Computed values

LiSCN (Pnma)
functional: HSE06
V/N: 15 Å³/atom

cubic Zr3V3C (Fd-3m, No. 227), compare: mixture
functional: LDA against the same mixture relaxed again
LDA energy relative to the mixture of competing phases: 82 meV/atom

hexagonal CsHg(NO3)Br2 (P6_3/mmc, No. 194)
functional: r2SCAN+rVV10
formation enthalpy: -0.9 eV per atom

cubic Pt3Al (Pm-3m, No. 221), spin-unpolarized
functional: r2SCAN
computed VBM–CBM gap: 0.0 eV

Bi3OTe3 (P63/m)
functional: r2SCAN+rVV10
lowest antisite pair formation energy: 1.31 eV

orthorhombic BaTa2O6 (Pbam, No. 55)
functional: derived from a search for surface states (r2SCAN)
remark: may differ on a face or cut of like energy
fraction of the bulk semilocal band gap retained at the surface: 96 %

Sr2SnO4 (Cmce), interstitial Cu
functional: the study of a defect (r2SCAN, against HSE06's band edges)
defect formation energy (DFE) with EF at the center of the band gap, under defect-favoring growth conditions: 2.03 eV
interstitial E_f at EF = Eg/2 (elemental chemical potential): 2.03 eV

trigonal Ti5OsNb18O36 (P3, No. 143)
functional: r2SCAN+U
remark: the magnetic order is undecided
magnetic moment: 0.0 μB/atom